Calculated properties

Task: estimate the r2SCAN result for K(IF5)2(HF2) in I4/mcm.
Answer: nearest-neighbour H–F distance 1.14 Å, nearest-neighbour I–F distance 1.86 Å and nearest-neighbour K–F distance 2.67 Å